First-principles data

Crystal, Symmetry, System, Method, Remark, Lowest q = 0 optical phonon frequency ν_opt (minus sign if imaginary) [cm⁻¹]
Al2InSb3, "P3m1, no. 156", P = 4.5 GPa, MACE-MPA-0+D3(BJ) (machine-learned potential), -, 30.45
AsGaIn3N3, "P3m1, no. 156", ε_biax = +2% in the (11-20) plane, SevenNet-0 (machine-learned potential), doubtful: it relaxed to a cell whose proportions differ from the given one's by over 8%, 30.81
MoN2Ti, "P4/mmm, no. 123", -, PET-OMAD-S (machine-learned potential), -, -265.3
AlGa7P8, "P-4m2, no. 115", -, PET-OMat-S (machine-learned potential), -, 54.16